Ba2AuCu3As4 [P-4m2], neutral Au-on-Cu antisite (4-fold site), 40-atom cell, from the pure elements by r²SCAN+SOC (remark: doubtful: it includes the strain energy of another functional's geometry) -> defect formation energy 0.00 eV
monoclinic WCu<sub>4</sub> [Pm], Cu<sub>W</sub> (q = 0) center (14-fold site), 30-atom host supercell, Cu-rich regime by DFT-PBEsol -> defect formation energy 0.86 eV
tetragonal Mg<sub>2</sub>ZrPt<sub>9</sub> [P4/mmm], Mg<sub>Pt</sub> (q = 0) center (site 1 of 4), supercell size: 24 atoms by WC -> density of states within about 0.4 eV of the Fermi energy 0.605 states/eV per atom
orthorhombic La<sub>2</sub>STe<sub>2</sub> [Cmc2<sub>1</sub>], (110)-oriented surface, 8.7 Å thick film by N12-SX -> ionization potential 5.18 eV
monoclinic Ni<sub>5</sub>Pd<sub>3</sub>Au<sub>6</sub>Al<sub>2</sub> [C2] by SG4 (remark: doubtful: it includes the strain energy of another functional's geometry) -> ΔE<sub>mix</sub> vs. I4/mmm Pd<sub>4</sub>Au<sub>3</sub>Al and I4/mmm Ni<sub>4</sub>Au<sub>3</sub>Al 20.12 meV atom⁻¹
monoclinic Cs<sub>2</sub>SiH<sub>2</sub>F<sub>4</sub> [C2/m] by WC -> theoretical band-gap energy 5.56 eV
orthorhombic Zr<sub>6</sub>SnGeSi<sub>2</sub> [Amm2] by TPSS (remark: doubtful: it includes the strain energy of another functional's geometry) -> ΔE<sub>mix</sub> vs. Cmmm Zr<sub>3</sub>GeSi and Cmmm Zr<sub>3</sub>SnSi 6.027 meV atom⁻¹
hexagonal Sc<sub>2</sub>FeCo<sub>3</sub> [P6<sub>3</sub>/mmc], (10-10)-oriented surface, 4.2 Å thick film by PBEsol+SOC -> work function Φ 3.35 eV
tetragonal Ni<sub>2</sub>AuIn [I-4m2] by MACE-MPA-0 (machine-learned potential) -> elastic tensor component C<sub>44</sub> 50.50 GPa, Poisson's ratio (Voigt–Reuss–Hill average) 0.387
monoclinic W<sub>2</sub>CoNi [C2/m], (010)-oriented surface, 8.3 Å thick film by DFT (LDA) (remark: doubtful: it includes the strain energy of another functional's geometry) -> surface energy per unit area 3.17 J/m2
tetragonal VMoTaO<sub>6</sub> [P-42<sub>1</sub>m] by DFT-PBEsol -> theoretical band-gap energy 0.00 eV
Sc3Sb2Te, (010) film, about 12 Å thick ({110} on the underlying cubic axes), with Nb for the outermost Sb by DFT (r2SCAN) -> theoretical band-gap energy 0.00 eV
Pb5ZnS5Te [P1], neutral S vacancy (site 1 of 5), 24-atom cell by DFT-PBEsol -> theoretical largest gap near E<sub>F</sub> 0.344 eV, theoretical E<sub>LUMO</sub> − E<sub>HOMO</sub> 0.344 eV
trigonal PbClI [P3m1], free-standing 2D crystal, layer number N = 1 by hybrid DFT (HSE06) (remark: doubtful) -> electron affinity (EA) 3.53 eV
Mn2FeGa [Fm-3m], neutral Mn vacancy, 32-atom cell, from the pure elements by DFT (r2SCAN) (remark: doubtful) -> defect formation energy 1.12 eV
rhombohedral MgCd<sub>6</sub>Se<sub>3</sub>Te<sub>4</sub> [R3m], V<sub>Te</sub> (q = 0) center (site 2 of 4), 42-atom supercell, elemental reference states by r²SCAN+D4 -> defect formation energy 2.82 eV
rhombohedral La<sub>3</sub>SeO<sub>3</sub> [R-3] by PBEsol0 -> theoretical largest gap near E<sub>F</sub> 2.667 eV, theoretical E<sub>LUMO</sub> − E<sub>HOMO</sub> 1.282 eV
monoclinic ScBiSb<sub>2</sub>Se<sub>6</sub> [Cm], free-standing 2D crystal, layer number N = 1 by r²SCAN+D3(BJ) -> cleaving energy 0.33 J/m2
orthorhombic Nb<sub>2</sub>Mn<sub>2</sub>FeAl [Cmcm] by DFT-PBEsol -> B<sub>0</sub> 217 GPa
AlB2-type MgB2 [P6/mmm], Na substituting for Mg, 1 in 8 by DFT (r2SCAN) -> lattice constant a 3.071 angstrom, cell length c 3.566 angstrom, mean distance between the dopant and its 12 nearest neighbours 2.547 angstrom, change in average atomic volume 1.805 %
orthorhombic LuBiO<sub>3</sub> [Pnma], (100)-oriented surface, 12.2 Å thick film by WC -> ionization potential 5.47 eV
Cd3O2S [Cc] by DFT (r2SCAN) -> harmonic mean of the directional hole effective masses 0.234 m₀
Fe3Ge [Fm-3m], Bi substituting for Ge, 1 in 8 by DFT-PBEsol -> substitutional energy 2.81 eV
Ti<sub>2</sub>GaC MAX phase [P6<sub>3</sub>/mmc], Si<sub>Ga</sub> center, site fraction 1/8 by HSE12s -> density of states within about 0.4 eV of the Fermi energy 0.263 states/eV per atom